| Crystal | Space group | System | Functional | Remark | Result |
|---|---|---|---|---|---|
| AgNCO | P2<sub>1</sub>/m | Cl at the O position, 1 in 8 | LDA | doubtful: it includes the strain energy of another functional's geometry | substitution energy 0.59 eV |
| Ta5Mo4 | P-3m1 | Nb substituting for Ta (site 3 of 3), 1 in 20 | r2SCAN+SOC | - | electronic density of states near the Fermi level (within about 0.4 eV) 0.791 states/eV per atom |
| Ca<sub>3</sub>Mg<sub>2</sub>Ag | P4/mmm | (110)-oriented surface, 5.2 Å film | HSE06 | - | electronic density of states near the Fermi level (within about 0.2 eV) 0.622 states/eV per atom |
| HgBiAs | - | slab cut parallel to the (11-20) plane, about 8 Å thick, with In for the outermost Hg | PBEsol | - | calculated electronic band gap 0.00 eV |
| BaCuZn2 | R-3m | - | PBEsol | - | min. optical phonon freq. at Γ (imag. as negative) 56.14 1/cm |
| Cd5Se4Te | I-4 | (100) surface, 9.7 Å film | GAM | doubtful: it includes the strain energy of another functional's geometry | E<sub>surf</sub> 0.52 J/m² |
| KLiMgO<sub>2</sub> | C2/m | (100)-oriented surface, 9.3 Å film | PBEsol | - | electron affinity 1.62 eV |
| Sc<sub>4</sub>CN | C2/m | (010)-oriented surface, 6.5 Å film | HSE06 | doubtful: it includes the strain energy of another functional's geometry | E<sub>surf</sub> 1.96 J/m² |
| KGeF<sub>2</sub>Cl | P2<sub>1</sub>/m | (010)-oriented surface, 5.9 Å film | r2SCAN | - | valence band maximum below the vacuum level 6.38 eV |
| Cd<sub>2</sub>HgTe<sub>3</sub> | Cmc2<sub>1</sub> | - | Stillinger-Weber (force field) | - | θ<sub>D</sub> from the mean sound velocity 169.9 K |
| RuFeRhGa | F-43m | - | SevenNet-0 (machine-learned potential) | - | volume 13.7 Å³ per atom |
| YRe<sub>4</sub>Si<sub>2</sub> | P4<sub>2</sub>/mnm | (001)-oriented surface, 10.3 Å film | PBEsol | - | electronic density of states near the Fermi level (within about 0.2 eV) 0.541 states/eV per atom |